Calculated properties

the gas-phase protolysis B(CH3)2(NH2) + NH3 → B(CH3)(NH2)2 + CH4 by CCSD(T)//ωB97X-D3(BJ) (remark: the same calculation in ωB97M-V missed its lab check on activation energies) -> enthalpy of the singlet transition state relative to the separated reactants at 298 K 173.0 kJ mol⁻¹
gas-phase protolysis Si(CH3)3(N(CH3)2) + CH3SH → Si(CH3)2(N(CH3)2)(SCH3) + CH4 by r2SCAN-D4//ωB97X-D3(BJ) (remark: the same calculation in ωB97M-V missed its lab check on activation energies) -> enthalpy of the singlet transition state relative to the separated reactants at 298 K 180.1 kJ mol⁻¹
the gas-phase silylation Ni(CH2CHCH2)Cp + Si2Cl6 → Ni(SiCl3)Cp + SiCl3CH2CHCH2 by PW6B95-D3(BJ)//ωB97X-D3(BJ) (remark: not checked against measurements; a far lower saddle may exist) -> activation enthalpy ΔH‡ at 298 K for the triplet pathway from isolated reactants 83.3 kJ mol⁻¹
the gas-phase protolysis MoH2(EtCp)2 + CH3OH → MoH(CH3O)(EtCp)2 + H2 by PBE0-D3(BJ)//ωB97X-D3(BJ) (remark: the same calculation in ωB97M-V missed its lab check on activation energies) -> enthalpy of the singlet transition state relative to the separated reactants at 298 K 213.8 kJ mol⁻¹
ligand redistribution AlH₂(CH₃)(g) + SiH₄(g) → AlH₃(g) + SiH₃CH₃(g) by PW6B95-D3(BJ)//ωB97X-D3(BJ) (remark: not checked against measurements) -> enthalpy of the singlet transition state relative to the separated reactants at 298 K 80.6 kJ mol⁻¹
homogeneous gas reaction Ti(CH₃)Cl₃ + OH → Ti(CH₂)Cl₃ + H₂O (abstraction route) by r2SCAN-D4//ωB97X-D3(BJ) (remark: the same calculation in ωB97M-V missed its lab check on activation energies) -> ΔH‡ (298 K, doublet path, vs. separated reactants) -22.8 kJ mol⁻¹
Ir(Me-amd)(CO)₂ + OH → Ir(CH₃NC(CH₂)NCH₃)(CO)₂ + H₂O in the gas phase, Me-amd: N,N'-dimethylacetamidinate by PBE0-D3(BJ)//ωB97X-D3(BJ) (remark: the same calculation in ωB97M-V missed its lab check on activation energies) -> ΔH‡ (298 K, doublet path, vs. separated reactants) -25.8 kJ mol⁻¹
ligand redistribution InHF₂(g) + SiH₄(g) → InH₂F(g) + SiH₃F(g) by CCSD(T)//ωB97X-D3(BJ) (remark: not checked against measurements; its basis overbinds saddles with such heavy atoms, so the barrier is probably too low) -> enthalpy of the singlet transition state relative to the separated reactants at 298 K 1.6 kJ mol⁻¹